DFT results

Within GGA-PBE, a monoclinic Ba2BiTaO6(010) slab (t_film = 9.1 Å) is found to have an ionization energy of 4.50 eV.

The (11-20) surface of SnPbSTe in R3m (11.0 Å film) was studied in GGA-PBE, where its mean nearest-neighbour (NN) spacing equals 2.766 angstrom, its film thickness t from the outermost nuclear positions equals 8.948 angstrom and its minimum nearest-neighbour distance equals 2.632 angstrom.